Calculated properties

r2SCAN predicts that an O atom (bonded to 2 In, 1 Ga and 1 Zn; 3.16 Å from the defect) (the higher in coupling of 2 such) at an O vacancy holding one H (charge -1; as H on metal; the missing O was bonded to 1 Ga and 3 Zn; nearest metals Zn at 1.8 Å, Zn at 1.9 Å, Zn at 2.0 Å, Ga at 3.0 Å and In at 3.3 Å) in amorphous InGaZnO4 (remark: such values missed their lab check; a learned potential made the glass; it may ionize in a larger cell; metals trap two of the electrons, and in HSE06 such forms are almost never as stable as charge +1) has a quadrupole coupling C_Q of ¹⁷O of 2.66 MHz and a field-gradient asymmetry η of 0.45.